Computed values

HfVN2 in P-6m2 (+2.4% biaxial strain in the (0001) plane) was studied in DFT (PBE) (remark: without LO-TO splitting), where its highest Γ-point phonon frequency equals 629 cm-1.

Within DFT (r2SCAN), LaYO3 in P-3m1 (remark: without LO-TO splitting) is found to have a highest Γ-point phonon frequency of 543 cm-1.